DFT results

According to sX-LDA, a sheet of Mo4TeSe2S5 (remark: doubtful: it includes the strain energy of another functional's geometry) has an E_mix (reference: Mo2SeS3 and Mo2Te3Se sheets of the same type) of -1.419 meV per atom.